Within r²SCAN+rVV10, clean Si0.5Ge0.5(100)-p(2×2) with asymmetric dimers after uptake of 3.3 O/nm² (cell area 1.23 nm²) (remark: a rebuilt layer, which a real surface needn't reach; from a provisional projection; one random arrangement of the alloy) is found to have an initial average ICOHP of the back bonds to germanium and silicon left intact by the modification, for surface silicon that binds 1 of the introduced oxygen atoms of -5.20 eV and a mean ICOHP of the unbroken Si–Ge and Si–Si backbonds after surface modification (surface Si bound to 1 of the added O atoms) of -5.44 eV.